DFT results

GeP (germanium phosphide), 2D sheet, two layers, parallel, P over a deeper P / MACE-MPA-0+D3(BJ) (machine-learned potential) / bilayer binding energy: 0.616 J m⁻²